Simulation summary

crystal  symmetry  functional  result
Al₂W₂SO₇  Imm2, no. 44  PBEsol  formation energy -2.1 eV per atom
calcium hexafluorotitanate (CaTiF₆)  Fm3̄m, no. 225  PBEsol  lowest optical phonon at the zone centre (negative if imaginary) 21.27 cm⁻¹; mean electronic relative permittivity 2.154; long-wavelength refractive index (mean over directions) 1.468; birefringence (extraordinary less ordinary index) 0.000